Simulation summary

Q: What does r2SCAN give for a Mg-on-In substitution complexed with a W-on-In substitution in bixbyite In₂O₃ (+2 charge state, at the In site coordinated by 6 O (2.18 Å) and the one coordinated by 6 O (2.13–2.23 Å)) (remark: such values missed their lab check, which had only other elements)?
A: The defect-induced change in the 3d binding energy of one indium atom 2.9 Å from the center of the defect (initial-state model, relative to the perfect crystal) is 0.79 eV, the defect-induced change in the 3d binding energy of one indium atom 3.2 Å from the center of the defect (initial-state model, relative to the perfect crystal) is 0.83 eV, the defect-induced change in the 3d binding energy of one indium atom 4.0 Å from the center of the defect (initial-state model, relative to the perfect crystal) is 0.90 eV, the defect-induced change in the 3d binding energy of one indium atom 4.3 Å from the center of the defect (initial-state model, relative to the perfect crystal) is 0.35 eV, the defect-induced change in the 3d binding energy of one indium atom 4.4 Å from the center of the defect (initial-state model, relative to the perfect crystal) is 0.35 eV and the defect-induced change in the 3d binding energy of one indium atom 4.9 Å from the center of the defect (initial-state model, relative to the perfect crystal) is 0.27 eV.